Task: estimate the r²SCAN result for TbZn2PN4 (I-42m).
Answer: electron density of states mass 0.32 m_e, effective density of conduction states at 300 K 4.5e+18 per cm³, distance to the next conduction band 1.24 eV, hole mass 0.76 m_e, hole density of states mass 1.2 m_e and effective density of valence states at 300 K 3.2e+19 per cm³